Simulation summary

compound & symmetry & system & functional & remark & result \\
\hline
GaBSb₂ & R3m & - & GGA-PBE & - & a 4.050 Å; unit cell dimension c 20.22 Å \\
CuAl₃ & P-3m1 & (10-10) facet, 7.3 Å slab & GGA-PBEsol & - & surface energy σ 0.76 J m-2 \\
ordered CuIn₀.₅Al₀.₅O₂ & C2/m & neutral H in an interstitial position (Hᵢ), biaxially strained by -0.5% in the (001) plane (ordered-cell indices), supercell of 32 atoms & HSE06 hybrid DFT & - & calculated HOMO-LUMO gap 1.428 eV; net magnetic moment of the simulation cell (spin only) 1 μ_B; largest single-site spin moment (m_max) 0.246 μ_B \\
ZrN & P63/mmc & (10-10) surface, 5.5 Å film & GGA-PBEsol & doubtful: it includes the strain energy of another functional's geometry & surface energy σ 2.39 J m-2 \\
Zn₂NCl & Pna2₁ & (010) facet, 10.9 Å slab & GGA-PBE & doubtful: it includes the strain energy of another functional's geometry & surface energy σ 0.78 J m-2 \\
OsPtO₄ & Cmmm & (010) facet, 6.4 Å slab & GGA-PBE & - & calculated VBM–CBM gap 0.00 eV \\
Pt₃Bi₂S₂ & I2₁3 & B replacing S (B_S), 1/8 substitution & GGA-PBE & - & a 8.561 Å; mean distance between the dopant and its 3 nearest neighbours 2.030 Å; volume change per atom -0.096 % \\
CoCu₃ & Pm-3m & - & GGA-PBE & - & bulk modulus 148 GPa \\
Ga2CO & P3m1 & neutral Ga interstitial, 36-atom cell & GGA-PBE & - & largest displacement of a host atom 1.184 Å \\
ScRu2 & P63/mmc & neutral Ru vacancy (site 2 of 2), 36-atom cell & GGA-PBE & - & average outward displacement of the defect's nearest neighbors -0.027 Å; largest displacement of a host atom 0.031 Å \\
MgZn2-type ScFe₂ & - & Cu replacing Fe (Cu_Fe) (site 1 of 2), 4.17% Cu substitution & GGA-PBEsol & - & near-Fermi-level density of states (DOS, window half-width ≈ 0.4 eV) 0.972 states/eV per atom; spin polarisation near the Fermi level -1.30 %; net magnetic moment of the simulation cell (spin only) 27.13 μ_B; largest single-site spin moment (m_max) 1.509 μ_B \\
TiNbCN & P4/mmm & (110) facet, 4.3 Å slab & GGA-PBEsol & - & near-Fermi-level density of states (DOS, window half-width ≈ 0.2 eV) 0.406 states/eV per atom \\